Cr3Ga16Lu4 (P4/mmm) by PBE -> length of lattice vector a 6.125 angstrom, c 11.14 angstrom
O8SiTi3 (C2/m), +1.6% biaxial strain in the (001) plane by PET-OMat-S (machine-learned potential) -> E(ε) − E(0) 5.413 meV/atom, avg. in-plane stress (+ = tension) 5.473 GPa